| crystal | symmetry | case | theory | remark | result |
|---|---|---|---|---|---|
| CoAgCu4 | P4mm | (110) surface, 5.5 Å film | r2SCAN | doubtful | spin polarisation in the vicinity of the Fermi level -8.94 % |
| NiPt14V | P4/mmm | neutral Pt vacancy (site 4 of 5), 32-atom cell | r2SCAN | - | spin polarisation in the vicinity of the Fermi level -9.00 %; max. atomic spin moment m_s 1.079 Bohr magnetons |
| CdEuSn | P63mc | (10-10)-oriented surface, 12.7 Å film | HISS | - | spin polarisation in the vicinity of the Fermi level 25.23 %; max. atomic spin moment m_s 7.101 Bohr magnetons |